Simulation summary

1. Al2Nb2Hf (space group P4/mbm), substitutional silicon impurity at the aluminum site (Si_{Al}), 1 in 12: r2SCAN+rVV10 density of states within about 0.4 eV of the Fermi level 0.569 states/eV per atom
2. NbCrCN (space group R3m), substitutional tin impurity at the niobium site (Sn_{Nb}), 1 in 7: r2SCAN+rVV10 density of states within about 0.4 eV of the Fermi level 0.196 states/eV per atom, spin polarisation near the Fermi level -47.56 %, net spin moment of the cell 15 μB, largest spin moment on one atom 2.377 μB
3. WTaS3Se (space group P1), substitutional phosphorus impurity at the selenium site (P_{Se}) (next to 2 Ta and 1 W), 1 in 4: LDA density of states within about 0.4 eV of the Fermi level 0.496 states/eV per atom
4. Pt2Sc (space group Fddd): HSE12 density of states within about 0.4 eV of the Fermi level 0.253 states/eV per atom